First-principles data

DFT-HSE06 gives a Ti_Hf-Sr_Hf pair in ordered Hf0.5Zr0.5O2 (space group Pc) (ordered alloy, lowest-energy configuration for each charge state) (remark: the pair may not be bound; the supercell may bias an open shell's anisotropy; not checked against measurements) a (-2/-3) charge transition level above the VBM at -1.5% hydrostatic volume change of 4.322 eV, a (-2/-3) charge transition level above the VBM at +1.5% hydrostatic volume change of 4.178 eV, a defect level E(-2/-3) − E_v, (001) biaxial strain of -2% of 4.345 eV, a defect level E(-2/-3) − E_v, (001) biaxial strain of +2% of 4.193 eV, a defect level E(-2/-3) − E_v, uniaxially stressed along [100] to -1% strain of 4.226 eV and a defect level E(-2/-3) − E_v, uniaxially stressed along [100] to +1% strain of 4.254 eV.
DFT-HSE06 gives a V_Si-V_O pair in sinoite (disilicon dinitride oxide) (lowest formation energy configuration for each q) (remark: the supercell may bias an open shell's anisotropy; not checked against measurements) a (-1/-2) charge transition level above the VBM at -1.5% hydrostatic volume change of 3.144 eV, a (-1/-2) charge transition level above the VBM at +1.5% hydrostatic volume change of 3.027 eV, a defect level E(-1/-2) − E_v, (001) biaxial strain of -2% of 3.105 eV, a defect level E(-1/-2) − E_v, (001) biaxial strain of +2% of 3.092 eV, a defect level E(-1/-2) − E_v, uniaxially stressed along [100] to -1% strain of 3.080 eV and a defect level E(-1/-2) − E_v, uniaxially stressed along [100] to +1% strain of 3.081 eV.
DFT-HSE06 predicts that a Ga_i-In_Ga pair in wurtzite gallium mononitride (space group P6_3mc) (lowest formation energy configuration for each q) (remark: not checked against measurements) has a (+3/+1) charge transition level above the VBM at -1.5% hydrostatic volume change of 2.110 eV, a (+3/+1) charge transition level above the VBM at +1.5% hydrostatic volume change of 2.020 eV, a defect level E(+3/+1) − E_v, (001) biaxial strain of -2% of 1.827 eV, a defect level E(+3/+1) − E_v, (001) biaxial strain of +2% of 2.106 eV, a defect level E(+3/+1) − E_v in the most stable orientation, uniaxially stressed along [100] to -1% strain of 1.979 eV and a defect level E(+3/+1) − E_v in the most stable orientation, uniaxially stressed along [100] to +1% strain of 2.047 eV.
DFT-HSE06 predicts that a Ti_Zr-F_O pair in baddeleyite (zirconium(IV) oxide) (lowest formation energy configuration for each q) (remark: the supercell may bias an open shell's anisotropy; not checked against measurements) has a (0/-1) charge transition level above the VBM at -1.5% hydrostatic volume change of 4.939 eV, a (0/-1) charge transition level above the VBM at +1.5% hydrostatic volume change of 4.798 eV, a defect level E(0/-1) − E_v, (001) biaxial strain of -2% of 5.078 eV, a defect level E(0/-1) − E_v, (001) biaxial strain of +2% of 4.693 eV, a defect level E(0/-1) − E_v, uniaxially stressed along [100] to -1% strain of 4.916 eV and a defect level E(0/-1) − E_v, uniaxially stressed along [100] to +1% strain of 4.805 eV.
DFT-HSE06 gives a Sn_C-O_C pair in cubic carbon (space group Fd-3m) (lowest formation energy configuration for each q) a (0/-1) charge transition level above the VBM at -1.5% hydrostatic volume change of 3.637 eV, a (0/-1) charge transition level above the VBM at +1.5% hydrostatic volume change of 3.509 eV, a charge transition level ε(0/-1) relative to the VBM at -2% biaxial strain in the (001) plane, most favorable defect orientation of 3.948 eV, a charge transition level ε(0/-1) relative to the VBM at +2% biaxial strain in the (001) plane, most favorable defect orientation of 3.321 eV, a defect level E(0/-1) − E_v in the most stable orientation, uniaxially stressed along [110] to -1% strain of 3.523 eV and a defect level E(0/-1) − E_v in the most stable orientation, uniaxially stressed along [110] to +1% strain of 3.433 eV.
DFT-HSE06 gives a Zn_Al-Zn_Al pair in α-aluminum(III) oxide (space group R-3c) (lowest formation energy configuration for each q) (remark: the supercell may bias an open shell's anisotropy; its two charges lie on unlike sites or axes; not checked against measurements) a (0/-1) charge transition level above the VBM at -1.5% hydrostatic volume change of 1.011 eV, a (0/-1) charge transition level above the VBM at +1.5% hydrostatic volume change of 1.020 eV, a defect level E(0/-1) − E_v, (001) biaxial strain of -2% of 1.020 eV, a defect level E(0/-1) − E_v, (001) biaxial strain of +2% of 0.832 eV, a defect level E(0/-1) − E_v in the most stable orientation, uniaxially stressed along [100] to -1% strain of 1.010 eV and a defect level E(0/-1) − E_v in the most stable orientation, uniaxially stressed along [100] to +1% strain of 0.966 eV.
DFT-HSE06 gives C on O's site next to Nb on Hf's site in monoclinic HfO2 (space group P21/c) (in its lowest form at each charge) (remark: the supercell may bias an open shell's anisotropy; not checked against measurements) a (-1/-2) charge transition level above the VBM at -1.5% hydrostatic volume change of 5.060 eV, a (-1/-2) charge transition level above the VBM at +1.5% hydrostatic volume change of 4.907 eV, a defect level E(-1/-2) − E_v, (001) biaxial strain of -2% of 5.183 eV, a defect level E(-1/-2) − E_v, (001) biaxial strain of +2% of 4.810 eV, a defect level E(-1/-2) − E_v, uniaxially stressed along [100] to -1% strain of 5.039 eV and a defect level E(-1/-2) − E_v, uniaxially stressed along [100] to +1% strain of 4.909 eV.
DFT-HSE06 predicts that As_Se in cubic zinc monoselenide (lowest formation energy configuration for each q) (remark: the spin is unsure; not checked against measurements) has a (+1/0) charge transition level above the VBM at -1.5% hydrostatic volume change of 0.225 eV, a (+1/0) charge transition level above the VBM at +1.5% hydrostatic volume change of 0.432 eV, a charge transition level ε(+1/0) relative to the VBM at -2% biaxial strain in the (001) plane, most favorable defect orientation of 0.272 eV, a charge transition level ε(+1/0) relative to the VBM at +2% biaxial strain in the (001) plane, most favorable defect orientation of 0.387 eV, a defect level E(+1/0) − E_v in the most stable orientation, uniaxially stressed along [110] to -1% strain of 0.301 eV and a defect level E(+1/0) − E_v in the most stable orientation, uniaxially stressed along [110] to +1% strain of 0.342 eV.
DFT-HSE06 predicts that Te_O in wurtzite zinc monoxide (lowest formation energy configuration for each q) (remark: not checked against measurements) has a (+1/0) charge transition level above the VBM at -1.5% hydrostatic volume change of 0.867 eV, a (+1/0) charge transition level above the VBM at +1.5% hydrostatic volume change of 0.887 eV, a defect level E(+1/0) − E_v, (001) biaxial strain of -2% of 0.860 eV, a defect level E(+1/0) − E_v, (001) biaxial strain of +2% of 1.036 eV, a defect level E(+1/0) − E_v, uniaxially stressed along [100] to -1% strain of 0.839 eV and a defect level E(+1/0) − E_v, uniaxially stressed along [100] to +1% strain of 0.886 eV.